First-principles data

## YMnPaO6 in P312
r2SCAN+U results
heat of formation: -3.17 eV per atom

## Rb$_{2}$ZnSb$_{2}$ in No. 12
r2SCAN+rVV10 results
heat of formation: -0.42 eV per atom